First-principles data

DFT (r2SCAN) gives Pd₈ZnAl₂ (C2/m) an imaginary part of the dielectric constant due to interband transitions at 3 eV of 10 and an imaginary part of the dielectric constant due to interband transitions at 5 eV of 5.3.
r2SCAN+rVV10 gives MgPTe₃ (R3̄) a hydrostatic pressure coefficient of the energy gap of 2.4 meV/GPa, a calculated dE_g/d ln V of -0.05 eV, a calculated volume deformation potential of the minimum direct band gap of -0.06 eV and an incompressibility K of 21.2 GPa.